[r²SCAN+U shifted to the HSE06 gap] orthorhombic ZnCoPdO4 (Imma, No. 74): refractive index n (λ → ∞) = 2.69, ε_inf = 7.21, n at 589 nm = 2.72, birefringence Δn at long wavelengths = 0.190, birefringence value (Δn) at λ = 589 nm = 0.176, threshold energy for direct absorption of 1 per micrometer = 1.28 eV
[r²SCAN+rVV10 shifted to the HSE06 gap] orthorhombic K3TaSe2S2 (Fmm2, No. 42): refractive index n (λ → ∞) = 2.08, ε_inf = 4.35, n at 589 nm = 2.21, birefringence Δn at long wavelengths = 0.037, birefringence value (Δn) at λ = 589 nm = 0.054, νd = 11
[r²SCAN+rVV10 shifted to the HSE06 gap] trigonal HgHfS2 (P3m1, No. 156): refractive index n (λ → ∞) = 3.19, ε_inf = 10.2, n at 589 nm = 3.34, birefringence Δn at long wavelengths = 0.113, birefringence value (Δn) at λ = 589 nm = 0.727, threshold energy for direct absorption of 1 per micrometer = 0.63 eV
[r²SCAN+U shifted to the HSE06 gap] monoclinic V3Sb(PO4)4 (Pm, No. 6): refractive index n (λ → ∞) = 1.82, ε_inf = 3.29, n at 589 nm = 1.86, birefringence Δn at long wavelengths = 0.014, birefringence value (Δn) at λ = 589 nm = 0.013, νd = 23
[r²SCAN shifted to the HSE06 gap] MgAl2O4 (Imma): refractive index n (λ → ∞) = 1.68, ε_inf = 2.82, n at 589 nm = 1.69, birefringence Δn at long wavelengths = 0.002, birefringence value (Δn) at λ = 589 nm = 0.002, νd = 78; vs measured: MgAl2O4 (Fd-3m): refractive index = 1.72 (mean index), electronic permittivity = 2.96 (square of refractive index)
[r²SCAN+rVV10 shifted to the HSE06 gap] orthorhombic FrTbCdSe3 (Cmcm, No. 63): refractive index n (λ → ∞) = 2.33, ε_inf = 5.42, n at 589 nm = 2.48, birefringence Δn at long wavelengths = 0.117, birefringence value (Δn) at λ = 589 nm = 0.152, νd = 11
[r²SCAN shifted to the HSE06 gap] orthorhombic RbH2AsO4 (Fdd2, No. 43): refractive index n (λ → ∞) = 1.56, ε_inf = 2.43, n at 589 nm = 1.57, birefringence Δn at long wavelengths = 0.052, birefringence value (Δn) at λ = 589 nm = 0.054, νd = 62; vs measured: RbH2AsO4 (I-42d): refractive index = 1.5432 (at 1000 nm, in the basal plane)
[r²SCAN+rVV10 shifted to the HSE06 gap] MgHg3Te4 (Pmn21): refractive index n (λ → ∞) = 3.02, ε_inf = 9.13, n at 589 nm = 3.33, birefringence Δn at long wavelengths = 0.013, birefringence value (Δn) at λ = 589 nm = 0.064, threshold energy for direct absorption of 1 per micrometer = 0.89 eV
[r²SCAN+U shifted to the HSE06 gap] orthorhombic Mn2OCl2 (Fddd, No. 70): refractive index n (λ → ∞) = 1.92, ε_inf = 3.69, n at 589 nm = 1.97, birefringence Δn at long wavelengths = 0.020, birefringence value (Δn) at λ = 589 nm = 0.019, νd = 29
[r²SCAN+rVV10 shifted to the HSE06 gap] monoclinic C13H11Cl2N3O3 (P21, No. 4): refractive index n (λ → ∞) = 1.89, ε_inf = 3.55, n at 589 nm = 1.99, birefringence Δn at long wavelengths = 0.575, birefringence value (Δn) at λ = 589 nm = 0.732, νd = 9.2
[r²SCAN+rVV10 shifted to the HSE06 gap] monoclinic rhenium triiodide (ReI3) (P21/m, No. 11): refractive index n (λ → ∞) = 2.88, ε_inf = 8.28, n at 589 nm = 3.07, birefringence Δn at long wavelengths = 0.201, birefringence value (Δn) at λ = 589 nm = 0.581, threshold energy for direct absorption of 1 per micrometer = 1.41 eV
[r²SCAN+rVV10 shifted to the HSE06 gap] hexagonal strontium selenide (SrSe) (P63/mmc, No. 194): refractive index n (λ → ∞) = 2.16, ε_inf = 4.67, n at 589 nm = 2.26, birefringence Δn at long wavelengths = 0.037, birefringence value (Δn) at λ = 589 nm = 0.037, νd = 16; vs measured: SrSe (Fm-3m): refractive index = 2.22 (at 589 nm); SrSe (rock-salt, Fm-3m): electronic permittivity = 4.8
[r²SCAN+rVV10 shifted to the HSE06 gap] monoclinic K2Bi2US6 (C2/m, No. 12): refractive index n (λ → ∞) = 2.37, ε_inf = 5.60, n at 589 nm = 2.48, birefringence Δn at long wavelengths = 0.263, birefringence value (Δn) at λ = 589 nm = 0.321, threshold energy for direct absorption of 1 per micrometer = 3.15 eV
[r²SCAN+rVV10 shifted to the HSE06 gap] triclinic Ga(PHS3)(SH) (P1, No. 1): refractive index n (λ → ∞) = 2.18, ε_inf = 4.76, n at 589 nm = 2.28, birefringence Δn at long wavelengths = 0.157, birefringence value (Δn) at λ = 589 nm = 0.187, νd = 16
[r²SCAN shifted to the HSE06 gap] monoclinic CaGeIrO5 (C2/c, No. 15): refractive index n (λ → ∞) = 3.01, ε_inf = 9.07, birefringence Δn at long wavelengths = 2.233, birefringence value (Δn) at λ = 589 nm = 0.699, threshold energy for direct absorption of 1 per micrometer = 1.57 eV, theoretical optical absorption onset relative to Eg = 0.06 eV
[r²SCAN shifted to the HSE06 gap+SOC] Ca2AtBr3 (R-3m): refractive index n (λ → ∞) = 1.85, ε_inf = 3.41, n at 589 nm = 1.90, birefringence Δn at long wavelengths = 0.011, birefringence value (Δn) at λ = 589 nm = 0.010, νd = 25
[r²SCAN shifted to the HSE06 gap] orthorhombic strontium zinc oxysulfide (SrZnOS) (Pca21, No. 29): refractive index n (λ → ∞) = 2.01, ε_inf = 4.05, n at 589 nm = 2.08, birefringence Δn at long wavelengths = 0.048, birefringence value (Δn) at λ = 589 nm = 0.055, νd = 21
[r²SCAN shifted to the HSE06 gap] monoclinic PbMg(SO4)2 (C2/m, No. 12): refractive index n (λ → ∞) = 1.70, ε_inf = 2.90, n at 589 nm = 1.72, birefringence Δn at long wavelengths = 0.033, birefringence value (Δn) at λ = 589 nm = 0.033, νd = 54
[r²SCAN+rVV10 shifted to the HSE06 gap] C6H4AgN3O3 (P21/c): refractive index n (λ → ∞) = 1.80, ε_inf = 3.25, n at 589 nm = 1.85, birefringence Δn at long wavelengths = 0.221, birefringence value (Δn) at λ = 589 nm = 0.250, νd = 23
[r²SCAN+rVV10 shifted to the HSE06 gap] monoclinic Bi4In9Ga3S24 (Pm, No. 6): refractive index n (λ → ∞) = 2.70, ε_inf = 7.31, n at 589 nm = 2.93, birefringence Δn at long wavelengths = 0.079, birefringence value (Δn) at λ = 589 nm = 0.096, threshold energy for direct absorption of 1 per micrometer = 2.97 eV
[r²SCAN shifted to the HSE06 gap] CsRh5S8 (C2/m): refractive index n (λ → ∞) = 3.61, ε_inf = 13.0, n at 589 nm = 4.91, birefringence Δn at long wavelengths = 0.346, birefringence value (Δn) at λ = 589 nm = 1.665, threshold energy for direct absorption of 1 per micrometer = 1.74 eV
[r²SCAN+U shifted to the HSE06 gap] triclinic CoP4O12 (P-1, No. 2): refractive index n (λ → ∞) = 1.83, ε_inf = 3.35, n at 589 nm = 2.25, birefringence Δn at long wavelengths = 0.490, birefringence value (Δn) at λ = 589 nm = 1.302, threshold energy for direct absorption of 1 per micrometer = 2.30 eV
[r²SCAN shifted to the HSE06 gap] trigonal LaCu3S3 (P-31m, No. 162): refractive index n (λ → ∞) = 2.84, ε_inf = 8.08, n at 589 nm = 3.24, birefringence Δn at long wavelengths = 0.160, birefringence value (Δn) at λ = 589 nm = 0.284, threshold energy for direct absorption of 1 per micrometer = 2.55 eV
[r²SCAN+rVV10 shifted to the HSE06 gap] Ba2AlPuS5 (Cmc21): refractive index n (λ → ∞) = 2.24, ε_inf = 5.03, n at 589 nm = 2.43, birefringence Δn at long wavelengths = 0.122, birefringence value (Δn) at λ = 589 nm = 0.345, threshold energy for direct absorption of 1 per micrometer = 2.15 eV